First-principles data

[r2SCAN+SOC] RhHfGe [P-62m], r2SCAN-optimized geometry: mean Fermi velocity = 3.14 ×10⁵ m/s
[PW6B95-D3(BJ)//ωB97X-D3(BJ)] the gas-phase oxidative addition IrCl(CO)2 + H2 → IrH2Cl(CO)2 (remark: the same calculation in ωB97M-V missed its lab check on activation energies): transition-state enthalpy at 298 K (relative to the separated reactants, singlet path, step 2 of 2) = -17.6 kJ/mol
[r2SCAN+rVV10] amorphous SiBCN with 8% H (modelled as Si28B24N54C8H10), one NH3 molecule, at one cell's bottleneck, in a ring of 3 Si, 4 B, 1 C and 6 N atoms, centred 1.67 Å from the nearest atom of the undisturbed glass, closest contact H to N 1.84 Å (remark: not checked against measurements; the glass is a bond-switching model; for the intact gas, which may also react with the glass; a lower path may be missing): barrier to permeation (highest point of the easiest path through the glass, relative to the free gas) = 1.58 eV, barrier to diffusion (highest point of the easiest path through the glass, relative to the lowest site) = 2.63 eV, zero-point correction to the barrier to permeation = 0.15 eV
[GGA-PBEsol] a single Co adatom on Au(111) (remark: the same calculation in r2SCAN+rVV10 missed its lab check on metal adatoms): adsorption energy from the free atom (negative if bound) = -3.312 eV
[HSE06-D3//r2SCAN+rVV10] Zr(NMe2)4 adsorbed on amorphous HfO2 with 6.7 OH per nm², coverage 0.84 per nm², reacted: ZrC8H25N4 (with H from the surface, on Hf and O) (remark: not checked against measurements; one small patch, and a learned potential made the glass; other products may be lower): reactive adsorption energy from the gas (negative if exothermic) = -2.98 eV
[ωB97M-V//ωB97X-D3(BJ)] gas-phase dissociative ionization e⁻ + Hhfac → CF3C(OH)CC(O)CF3⁺ (rearranged) + H + 2 e⁻, parent molecule: hexafluoroacetylacetone (enol): thermochemical threshold energy at 0 K = 14.50 eV
[r2SCAN ΔSCF on r2SCAN+rVV10 geometries] α-cristobalite SiO2(101) with 4.9 Si-CH3 per nm², F atom (bonded to Si of the surface) of reacted WF6 (split into CH3F5W (with CH3 from the slab, with no bond to the surface) and F (on Si)), coverage 0.61 per nm² (remark: its lab check passed, but had no case like this; other products may be lower): core-level F 1s binding energy (from the vacuum level of the adsorbate-free surface, calibrated to one measured line) = 691.75 eV
[r2SCAN meta-GGA] ZrO2:Er (12.5 cat%) in the monoclinic P21/c phase with compensating V_O on 3.12% of sites, fully relaxed, single Zr28Er4O62 SQS (remark: not checked against measurements; a more distorted form of the stress-free polar phase is lower): energy relative to the polar Pca21 phase = -43.8 meV per formula unit
[PBEsol ΔSCF on r2SCAN+rVV10 geometries] uncovered (110) face of tungsten, N atom (in C2H6N; bonded to 2 C, and to 2 W of the surface) of the adsorbed product of the step SiMe3* → SiMe2* + Me* (earlier: SiMe3(NMe2) dissociates at its bond to NMe2), at a coverage of 0.88/nm² (remark: not checked against measurements; the product may have lower forms): core-level N 1s binding-energy shift (relative to N bonded to 2 C and Si in gaseous SiMe3(NMe2), after adding the adsorbate-free surface's work function) = -0.15 eV
[r2SCAN+rVV10] clean Si(001)-(2×1) surface, ε_xx = ε_yy = −1.5%, reaction As (second layer) + Si (top layer) → As (top layer) + Si (second layer) (direct exchange between the top two layers; the two bonded atoms swap places directly, with no adatom or vacancy to help), A = 2.29 nm² per surface cell: zero-point correction to the activation barrier = -0.03 eV, zero-point correction to the reaction energy = 0.02 eV
[r2SCAN+rVV10] chlorinated α-Al2O3(0001) surface with 5.1 terminal Cl/nm² and 5.1 bridging OH/nm², etch step *AlCl + *O + HF(g) + H2O(g) → *AlCl-F + *O-H + H2O(g) (HF splitting its H-F bond over AlCl and O, with H2O as the proton's relay), simulation cell of 1.37 nm² (remark: not checked against measurements; a barrierless path may exist; a higher saddle may lie on the way; the saddle covers only a later part of the step; the saddle covers only part of the step): reverse barrier (from the adsorbed products) = 0.56 eV
[r2SCAN on HSE06 geometries] 4H-SiC [P6_3mc], chlorine–vacancy complex (Cl_C–V_Si), 4H polytype, charge +2, spin 3/2, on the hexagonal site of Si and the quasi-cubic site of C, about Cs symmetry, nucleus: C with 4 Si at 1.88 to 1.89 Å, 2.9 Å from the atom with the most spin, mean of 3 alike (remark: a state with opposed spins is lower; the ground state is unsure; in a test radical the isotropic part was over 25% off the all-electron value): isotropic ¹³C hyperfine coupling a = 6.79 MHz, axial ¹³C hyperfine coupling b (A∥ = a + 2b) = 1.67 MHz
[r2SCAN meta-GGA] amorphous multicomponent oxide with In, Ga and Zn cations in a mole ratio of 1:4:1, In atom (neighbours O at 2.11, 2.12 and 2.16 Å; nearest metal Ga at 3.35 Å; 1.6 Å from the defect) with the most spin in its sphere at an O vacancy (charge +1; the missing O was bonded to 1 In and 2 Ga; nearest metals In at 1.6 Å, Ga at 2.6 Å, Ga at 3.1 Å, Zn at 3.3 Å and Ga at 3.4 Å) (remark: not checked against measurements; a learned potential made the glass; this method's Ga and In couplings were 30 to 70% too small in two measured radicals; the isotropic part lacks core polarization; this form is never the stable one in HSE06): isotropic ¹¹⁵In hyperfine coupling = 6768 MHz, principal ¹¹⁵In hyperfine value (smallest in size) = 6678 MHz, principal ¹¹⁵In hyperfine value (middle in size) = 6680 MHz, principal ¹¹⁵In hyperfine value (largest in size) = 6947 MHz
[r2SCAN+rVV10] amorphous Si3N4 with 4.3 NH2 and 4.3 NH per nm², HfCl4 adsorbed on a full inhibitor layer of 2,2,6,6-tetramethyl-3,5-heptanedione (enol) (bound by Hthd + NH2* → C11H19O2* + NH3; 1.7 per nm²), 1.16 nm² cell (remark: not checked against measurements; one patch of a glass that a learned potential made; the slab has a lower form): molecular adsorption energy (negative if bound) = -0.42 eV
[optB88-vdW//rev-vdW-DF2] the reaction CH3OH* → CH3* + OH* on Si-terminated PtSi(011) (axes b < a < c) (remark: the same calculation in rev-vdW-DF2 missed its lab check): activation barrier from the adsorbed reactant = 0.73 eV, energy of the transition state relative to the gas-phase reactant = -0.08 eV
[r2SCAN ΔSCF on HSE06 geometries] SiO2/Si(001) stack, mean line of the regular Si atoms inside the amorphous SiO2 in a stack (remark: one small model of the interface; the frozen core made Si's shifts 12% too large in test molecules; includes this model's interface dipole): core-level Si 2p binding-energy shift (relative to the mean line inside the Si) = 4.21 eV
[B3LYP-D4/C-PCM with no outer waters] aqueous species Ca(H2PO4)(H2O)7⁺, dodecahedral, singlet, ligand bound by 1 phosphoryl O, protonated at phosphoryl O ×2; ligand, in any protonation state: phosphate: highest harmonic wavenumber = 3852 cm-1
[B2GP-PLYP-D3(BJ)//ωB97X-D3(BJ)] gaseous Hf(OMe)4(PH3), name: tetramethoxo(phosphine)hafnium (remark: not checked against measurements; the ion is at best metastable): adiabatic electron affinity = -0.54 eV, anion vertical detachment energy = 0.72 eV
[harmonic transition-state theory on r2SCAN+rVV10//rev-vdW-DF2] the reaction CH3C(CH3)(O)NC(CH3)N* → CH3C(CH3)NC(CH3)N* + O* on Cu(111) (remark: the same calculation in rev-vdW-DF2 missed its lab check on barriers): log10 of the forward rate constant in s⁻¹ (200 °C) = 4.8, log10 of the forward rate constant in s⁻¹ (300 °C) = 6.2, log10 of the forward rate constant in s⁻¹ (400 °C) = 7.2, log10 of the backward rate constant in s⁻¹ (300 °C, per site at unit coverages) = 6.9
[HSE06 on r2SCAN geometries] amorphous multicomponent oxide with In, Ga and Zn cations in a mole ratio of 3:1:2, O atom (bonded to 2 In and 1 Ga; 2.95 Å from the defect) at an O vacancy (charge +2; the missing O was bonded to 4 In; nearest metals In at 2.0 Å, In at 2.3 Å, In at 2.4 Å, In at 2.4 Å and Ga at 3.3 Å) (remark: such values missed their lab check; a learned potential made the glass; includes a lasting rearrangement of the glass): quadrupole coupling C_Q of ¹⁷O = 6.45 MHz
[ωB97M-V//ωB97X-D3(BJ)] gaseous NO, name: nitric oxide: change in the cation's energy on relaxing from the neutral's geometry = -0.54 eV
[one-shot HSE06 on r2SCAN+rVV10 orbitals and geometries] unsupported 5-cation-layer (111) slab cleaved from ferroelectric o-ZrO2 (Pca21), c as the polar axis, uptake of 5 H2O per surface in a 46 Å² cell (remark: not checked against measurements): energy of the crystal that it was cut from relative to the bulk monoclinic (P21/c) phase = 62.4 meV per cation
[r2SCAN with semicore states] amorphous multicomponent oxide with In, Ga and Zn cations in a mole ratio of 3:2:1, O atom (bonded to 2 In and 1 Ga at 1.83 to 2.11 Å), defect-free quenched configuration #2 (remark: such values missed their lab check; a learned potential made the glass): quadrupole coupling C_Q of ¹⁷O = 5.25 MHz
[HSE06 on r2SCAN geometries] Si [Fd-3m], 1/6[11-2](111) slip, glide set, on the plane adjacent to a pre-existing intrinsic stacking fault, as in twinning (remark: not checked against measurements): unstable stacking fault energy (relaxed only along the normal, relative to the perfect crystal) = 2020 mJ/m², fault energy after the whole slip (relaxed only along the normal, relative to the perfect crystal) = 38.0 mJ/m²